BeZrTe in Cmmm by r²SCAN+rVV10 → 4d-projected local density of states at the Fermi level per eV per zirconium atom 0.49, 5s-projected local density of states at the Fermi level per eV per tellurium atom 0.006, 5p-projected local density of states at the Fermi level per eV per tellurium atom 0.14
SrAlSi in P-6m2 by r2SCAN meta-GGA → 4d-projected local density of states at the Fermi level per eV per strontium atom 0.60, 3p-projected local density of states at the Fermi level per eV per aluminum atom 0.27, 3p-projected local density of states at the Fermi level per eV per silicon atom 0.16
Sr2Pd2Pt2P3 in I-4m2 by r2SCAN meta-GGA → 4d-projected local density of states at the Fermi level per eV per strontium atom 0.19, 4d-projected local density of states at the Fermi level per eV per palladium atom 0.31, 5d-projected local density of states at the Fermi level per eV per platinum atom 0.31, 3p-projected local density of states at the Fermi level per eV per phosphorus atom 0.36
HfPd5Al in P4/mmm by r2SCAN meta-GGA → 5d-projected local density of states at the Fermi level per eV per hafnium atom 0.29, 4d-projected local density of states at the Fermi level per eV per palladium atom 0.054, 3p-projected local density of states at the Fermi level per eV per aluminum atom 0.20